When the etch step *RuO3 + *F → RuO3F(g) (the Ru is an adatom, and takes F from the terrace) on Ru(101̄0) with a terrace F density of 4.4 per nm² (surface unit cell of 0.92 nm²) is calculated with RPBE//r2SCAN+rVV10 (remark: not checked against measurements; its electronic state is in doubt; r2SCAN+rVV10's magnetism here may be an artefact; the open-shell product is less sure; the saddle may be that of another motion), the maximum energy climb along the path through desorption, from any state to a later one is 4.34 eV.
We ran r2SCAN meta-GGA on the Si-Al pair (Si_In–Al_In) in c-In₂O₃ (charge +1, C1 symmetry, local vibrational mode: the 6th highest of 8 found about its light atoms, mainly a stretch of O-Al) (remark: its lab check passed, but had no case like this; the structure may be metastable in r2SCAN; the defect has a further local mode, which wasn't calculated; may lie within the host's longitudinal optical band) and found that its ω_harm is 649 cm^-1.
We ran r2SCAN+rVV10 on a shorted metal-ferroelectric-metal structure of Pca2_1 ZrO₂(001) with Pd(111) as top and bottom electrodes (8 cation layers, mismatch taken up by straining the fcc Pd, abrupt interfaces, no domain walls, P = 0 taken at cubic fluorite) (remark: this method missed its lab check; the electrode is strained by up to 5.9%; includes any change in the interface's bonding) and found that its ΔΦ_B for electrons (P away from electrode − P toward electrode) is -0.68 eV and its effective screening length λ is -0.048 Å.
When a Cl atom (in Cl3Ti; bonded to Ti) of the adsorbed product of the step O-H* + TiCl4 → O-TiCl3* + HCl on hydroxylated hexagonal La₂O₃(0001) with a surface OH concentration of 10.0 × 10¹⁴ cm⁻² (adsorbed at a surface density of 0.83 × 10¹⁴ per cm²) is calculated with PBEsol ΔSCF on r2SCAN+rVV10 geometries (remark: not checked against measurements; one of several forms of this termination; the surface is metastable, as it has a lower form; the product may have lower forms; a little less sure, as it converged slowly), the Cl 2p3/2 core-level shift (CLS) from the line of Cl bound to Ti in gas-phase TiCl₄ is -4.40 eV.
When an In atom (bonded to 5 O at 2.06 to 2.30 Å) (the higher in coupling of 2 such) in a-InZnO (In:Zn = 5:1) (quenched, defect-free, sample ID 5) is calculated with HSE06 on r2SCAN geometries (remark: such values missed their lab check, which had only other elements; a learned potential made the glass), the ¹¹⁵In NMR quadrupolar coupling parameter C_Q is 227 MHz.
When an O atom (bonded to 1 In, 1 Ga and 1 Zn; 3.07 Å from the defect) at an O vacancy holding one H (charge +1; as H on metal; the missing O was bonded to 2 In and 1 Ga; nearest metals In at 1.9 Å, In at 2.1 Å, Ga at 2.8 Å, Zn at 3.3 Å and Ga at 3.4 Å) in amorphous oxide with a metal composition of In:Ga:Zn = 1:3:2 is calculated with HSE06 on r2SCAN geometries (remark: such values missed their lab check; a learned potential made the glass), the C_Q(¹⁷O) is -4.26 MHz.
When a Ga atom (bonded to 4 O at 1.81 to 1.92 Å) (the higher in coupling of 2 such) in a-InGaO (In:Ga = 1:2) (quenched, defect-free, sample ID 6) is calculated with HSE06 on r2SCAN geometries (remark: such values missed their lab check; a learned potential made the glass), the C_Q(⁷¹Ga) is 20.8 MHz.
When Rh(acac)3* ⟶ Rh(acac)2* + acac* over Rh(211) at a precoverage of 0.6 CH₃ nm⁻² (1.78 nm² cell, acac: acetylacetonate) is calculated with harmonic transition-state theory on optB88-vdW//rev-vdW-DF2 (remark: the same calculation in rev-vdW-DF2 missed its lab check on clean surfaces' barriers; DFT didn't follow the whole path; may be too fast, as any rise to the separated fragments isn't counted), the log10 of the rate constant of the forward reaction in s⁻¹ at 200 °C is 3.8, the log10 of the rate constant of the forward reaction in s⁻¹ at 300 °C is 5.4 and the log10 of the rate constant of the forward reaction in s⁻¹ at 400 °C is 6.5.
When wurtzite CdS (P63mc) with Ga on 2.78% of the Cd sites (5.5×10²⁰ cm⁻³) (periodic array of neutral dopants, at the undoped r2SCAN+rVV10 lattice, no spin-orbit coupling) is calculated with LAK on r2SCAN geometries (remark: not checked against measurements), the Fermi level relative to the conduction band minimum is 0.870 eV.
When the C-Si pair (Cᵢ–Si_C) in cubic C (space group Fd3̄m, No. 227) (charge +1, spin 1/2, about Cs symmetry, nucleus: C with 4 C at 1.48 to 1.58 Å, 2.18 Å from the atom with the most spin, mean of 2 alike) is calculated with r2SCAN on HSE06 geometries, the atomic spin population (Voronoi partitioning) is 0.020 electrons.
We ran ωB97M-V/SMD//B3LYP-D4 on the aqueous oxidation of the Si-As bond of SiF3-AsH2 (a cluster model of arsenic-doped silicon) by HO2⁻ (stepwise oxidation mechanism, 3 additional explicit waters, etchant concentration 1 mol/L) (remark: this method missed its lab check) and found that its ΔE‡_elec(gas) contribution to ΔG‡ (25 °C) is 42.2 kJ mol⁻¹, its continuum solvation term of the activation Gibbs energy ΔG‡ at 25 °C is 13.1 kJ mol⁻¹, its zero-point component ΔE_ZPE of the Gibbs activation energy at 25 °C is -6.4 kJ mol⁻¹, its thermal enthalpy component of the free energy barrier at 25 °C is 0.9 kJ mol⁻¹ and its contribution of the entropy of activation to ΔG‡ at 25 °C (−TΔS‡) is -2.4 kJ mol⁻¹.
We ran binary-encounter-Bethe (BEB) theory on Hartree-Fock orbitals with an ωB97M-V threshold on gaseous YEt2(OH) (name: diethyl(hydroxo)yttrium) (remark: not checked against measurements) and found that its electron-impact TICS at 50 eV is 16.9 Å², its electron-impact TICS at 70 eV is 17.9 Å², its electron-impact TICS at 100 eV is 17.4 Å², its electron-impact TICS at 200 eV is 13.8 Å², its electron-impact TICS at 500 eV is 8.08 Å² and its electron-impact TICS at 1000 eV is 4.90 Å².